PBEsol gives LiBaB9O15 in R-3c a formation enthalpy of -2.59 eV atom⁻¹.